Crystal  Space group  Case  Theory  Remark  Result
elementary step Al(CH₃)₂* + Ti(CH₃)Cl₃* → Al(CH₃)₂Cl* + Ti(CH₃)Cl₂* on the Al-terminated (110) surface of γ-TiAl  -  -  RPBE//rev-vdW-DF2  may include the slab's own magnetism; only an estimate, as no saddle converged  activation barrier with respect to the separately adsorbed reactants 0.45 eV
CaPd₅  No. 191  r2SCAN lattice parameters and atomic positions  LAK + Boltzmann transport with a constant mean free path  the same calculation in r2SCAN missed its lab check; the mean Hall coefficient's sign depends on the scattering that is assumed  ordinary low-field Hall coefficient R_H for B ∥ a at 295 K (negative for electrons) -0.047 ×10⁻¹⁰ m³/C; 295 K low-field ordinary Hall coefficient (B along c, electrons negative, holes positive) 1.44 ×10⁻¹⁰ m³/C; ordinary R_H at 295 K (low-field limit, directional average, negative if electron-like) 0.449 ×10⁻¹⁰ m³/C